r2SCAN+rVV10 gives α-SrCN2 (space group Pnma) a heat of formation of -1.01 eV atom⁻¹. As measured, SrCN2 (phase not stated) has a formation enthalpy of -72.5 kcal/mol, or -0.786 eV/atom (298 K).

DFT-r2SCAN gives DyMg2Cu9 (space group P63/mmc) (remark: 4f levels left out) a calculated bandgap of 0.00 eV.

DFT-r2SCAN gives Al4Co5Ge (space group #123) a density ρ of 6.86 g/cm3, an E_hull (compound itself excluded from the hull) of 37 meV atom⁻¹, an atomization energy per atom of 4.60 eV atom⁻¹ and a N(E_F) of 0.26 per eV per atom.

DFT-r2SCAN predicts that CrGe6Mn6 (space group #191) has an average energy of a set of vacancies of 0.94 eV.

r2SCAN0 predicts that Bi11CrF36 (space group #5) (remark: the magnetic order is undecided) has a maximum magnetic moment on an individual atom of 2.35 μB and a magnetisation μ_0M of 0.06 T.

DFT-r2SCAN predicts that CdGe2Pt7 (space group #139) has a magnetic moment per atom of 0.00 μB/atom.

DFT-r2SCAN gives the (10-11) surface of Nb6Ni7 (space group R-3m) a γ_surf of 2.59 J m-2.

r2SCAN+rVV10 gives O5TaW (space group #15) a maximum magnetic moment on an individual atom of 0.37 μB, a magnetisation μ_0M of 0.00 T and a ferromagnetic stabilization energy relative to the lowest competing magnetic order of -26 meV per magnetic atom.

r2SCAN+rVV10 gives the (10-13) surface of GaSiS3 (space group P-31m) a γ_surf of 0.27 J m-2.

DFT-r2SCAN gives CuGaO2 (space group P21) a heat of formation of -1.34 eV atom⁻¹.

DFT-r2SCAN predicts that a (01-18) slab of GaPSZn (space group #160) has a γ_surf of 0.73 J m-2.

r2SCAN+U predicts that NiO7P2Zn (space group #14) has a heat of formation of -2.19 eV atom⁻¹.

RPBE gives Sc3Ge4 (space group Cmcm) a RPBE adsorption energy of N of -0.16 eV.

DFT-r2SCAN gives Cu2Mn3NiO8 (space group #166) a maximum magnetic moment on an individual atom of 2.68 μB, a magnetisation μ_0M of 0.58 T and a ferromagnetic stabilization energy relative to the lowest competing magnetic order of -39 meV per magnetic atom. As measured, CuNi0.5Mn1.5O4 (alloy, spinel) has a saturation moment per atom of 0.45 μB (4.2 K).

r2SCAN+rVV10 gives Cs2GaLiP2 (space group #72) a Wulff shape elongation of 1.08, a flatness of the equilibrium crystal shape of 2.55, a percentage area of the main crystallographic form in the equilibrium habit of 54 %, a Wulff-shape surface energy Σγ_hkl A_hkl/ΣA_hkl of 0.308 J m-2, an energy of formation of a 5 nm nanocrystal of -0.605 eV atom⁻¹ and a sphericity of the equilibrium crystal shape of 0.78.

r2SCAN+rVV10 gives CuNbO3 (space group C2/m) a density ρ of 5.12 g/cm3, an E_hull (compound itself excluded from the hull) of 54 meV atom⁻¹ and an atomization energy per atom of 6.05 eV atom⁻¹.

DFT-r2SCAN gives Ca2ZnN2 (space group I4/mmm) a B_0 of 88 GPa.

the study of a defect in HSE06 (with r2SCAN's lattice and size correction) predicts that a Mn atom occupying an In lattice site (MnIn) in β-indium sulfide has a defect acceptor ionization energy E_A − E_V calculated with HSE06 of 1.17 eV.

DFT-r2SCAN predicts that a N interstitial (N_i) in half-Heusler BiDyPt (remark: 4f moments left out) has a single-atom nitrogen binding energy in the host of -1.89 eV, a ΔV on adding one N atom of 14.4 Å³ and a net cell magnetic moment change ΔM for one added N atom of 0.00 μB.

DD-r2SCANH with spin-orbit coupling gives BaMg2O8P2 (space group #147) a calculated bandgap of 9.19 eV.

DFT-HSE06 predicts that orthorhombic perovskite praseodymium indate (remark: without spin-orbit coupling) has a HSE06 Fermi surface complexity factor for electrons of 1, a smallest principal electron effective mass (HSE06) of 0.36 m_0, a largest principal electron effective mass (HSE06) of 0.43 m_0, a minimum vertical separation between the two lowest conduction bands near the CBM (HSE06) of 2.22 eV, an assured N_v*K* for electrons (HSE06) of 1 and an assured electron DOS mass m_de calculated with the HSE06 hybrid functional of 0.39 m_0.

DFT-r2SCAN predicts that a (110) slab of indium antimonide-I has an ionisation energy of 4.73 eV. When it is measured, the ionisation energy is 4.84 eV (single crystal, (110) face, 1x1 surface).

DFT-r2SCAN predicts that andalusite-type Al2GeO5 has a density ρ of 3.79 g/cm3, an E_hull (compound itself excluded from the hull) of 22 meV atom⁻¹ and an atomization energy per atom of 5.90 eV atom⁻¹.

DFT-r2SCAN gives LuO6TaTi (space group #14) a magnetic moment per atom of 0.00 μB/atom.